Calculated properties

Crystal & Case & Functional & Remark & Result \\
\hline
pristine (100) surface of TiN & tricarbonyl(trimethylenemethane)ruthenium adsorbed on a full inhibitor layer of pentanenitrile (bound by BuCN → C5H8N* + ½ H2; 2.8 per nm²), less one molecule per cell,, 1.78 nm² of surface per supercell & transition-state theory on rev-vdW-DF2//r²SCAN+rVV10 & not checked against measurements; with estimated vibrations & Arrhenius desorption activation energy of the intact molecule at 250 °C 0.92 eV; lg(k_des/s⁻¹), molecular desorption, T = 150 °C 8.7; lg(k_des/s⁻¹), molecular desorption, T = 250 °C 10.8; lg(k_des/s⁻¹), molecular desorption, T = 350 °C 12.2 \\
amorphous SiO2 film surface with an areal OH density of 4.1/nm² & dicarbonyl(methylcyclopentadienyl)(nitrosyl)molybdenum adsorbed on a full inhibitor layer of (dimethylamino)trimethylsilane (bound by SiMe3(NMe2) + H* → SiC3H9* + C2H7N; 2.8 per nm²), less one molecule per cell,, 1.45 nm² of surface per supercell & transition-state theory on r²SCAN+rVV10 & not checked against measurements; one patch of a glass that a learned potential made; the slab has a lower form; with estimated vibrations & Arrhenius desorption activation energy of the intact molecule at 250 °C 0.60 eV; log10(ν_des / s⁻¹) for desorption of the intact molecule at 250 °C 17.9; lg(k_des/s⁻¹), molecular desorption, T = 150 °C 10.7; lg(k_des/s⁻¹), molecular desorption, T = 250 °C 12.1; lg(k_des/s⁻¹), molecular desorption, T = 350 °C 13.0 \\